Calculated properties

According to PBEsol, a two-dimensional (2D) nanosheet of boron nitride has a mean in-plane Young's modulus of the sheet of 277.0 N/m.